{"formula": "SnPb2Se2Te", "sg": "P3m1", "xc": "HSE06", "calculated direct gap E_g,dir [eV]": 0.574}
{"formula": "NiAs-type MgSe", "sg": "P63/mmc", "case": "(0001)-plane biaxial strain: +1.5%", "xc": "HSE06", "volume [A^3/atom]": 20.9}
{"formula": "Zr2NiSi", "sg": "P21/m", "xc": "PBEsol", "density of states within about 0.2 eV of the Fermi energy [states/eV per atom]": 0.982, "G_Hill [GPa]": 61.89, "VRH Young's modulus [GPa]": 162.9, "polycrystalline Poisson's ratio ν (Hill average)": 0.316, "v_L (polycrystal) [km/s]": 5.919, "v_t (polycrystal) [km/s]": 3.071}
{"formula": "MoTiCN", "sg": "P4mm", "case": "using the TiNbCN cell parameters", "xc": "HSEsol+SOC", "calculated band gap [eV]": 0.00}
{"formula": "Nb4SeS3", "sg": "P-6m2", "xc": "PBEsol", "volume [A^3/atom]": 15.7}
{"formula": "Mg2CaH6", "sg": "P4/mmm", "case": "+2.4% biaxial strain parallel to (110), zero out-of-plane strain", "xc": "PET-MAD-S 1.6 (machine-learned potential)", "energy difference ΔE with respect to the unstrained lattice [meV/atom]": 4.880, "mean in-plane normal stress in the tension-positive convention [GPa]": 2.635}
{"formula": "VO2", "sg": "P63/mmc", "xc": "r2SCAN-L", "magnetic moment [μB per atom]": 0.25}
{"formula": "W2Se3Te", "sg": "P3m1", "case": "(0001)-plane biaxial strain: -1.5%", "xc": "r2SCAN+rVV10", "remark": "without LO-TO splitting", "highest Γ-point phonon frequency [cm⁻¹]": 308}
{"formula": "SnCuPtZr", "sg": "F-43m", "xc": "HSE06", "calculated band gap [eV]": 0.00}
{"formula": "InSiTe3", "sg": "R-3", "xc": "rVV10", "G_Hill [GPa]": 13.44, "VRH Young's modulus [GPa]": 34.68, "elastic stiffness c11 [GPa]": 67.93, "elastic stiffness c12 [GPa]": 24.54, "elastic stiffness c13 [GPa]": 12.94, "elastic stiffness c33 [GPa]": 32.47}
{"formula": "TiSrF6", "sg": "R-3m", "xc": "r2SCAN", "remark": "without LO-TO splitting", "highest Γ-point phonon frequency [cm⁻¹]": 633}
{"formula": "TiMo2Ga", "sg": "P4/mmm", "xc": "PBEsol", "min. optical phonon freq. at Γ (imag. as negative) [cm⁻¹]": 175.0}